First-principles data

When hexagonal zirconium titanium silicide (Zr3Ti2Si3) (P6_3/mcm, hexagonal) is calculated with GGA-PBEsol, the formation energy per atom is -0.9 eV/atom.